{"formula": "amorphous InGaZnO₄ (a-InGaZnO₄)", "case": "O atom (neighbours Zn at 1.89 Å (which has 4 O), Zn at 1.91 Å (3 O), In at 2.07 Å (5 O); 2.46 Å from the defect) at an O vacancy (charge 0; the missing O was bonded to 1 In, 1 Ga and 1 Zn; nearest metals In at 1.4 Å, Ga at 1.6 Å, Zn at 2.3 Å, Zn at 2.8 Å and Zn at 3.0 Å), convolved with a 1 eV broadening function, energies calibrated on the observed peak of ZnO", "xc": "LAK with a full core hole on r²SCAN geometries", "remark": "not checked against measurements; a learned potential made the glass", "X-ray absorption cross-section σ at O K-edge peak 1 of 3 [Mb]": 0.85, "oxygen K-edge photoabsorption cross section at peak 2 of 3 [Mb]": 0.95, "O K-edge absorption cross section at the 3rd of 3 peaks [Mb]": 0.47}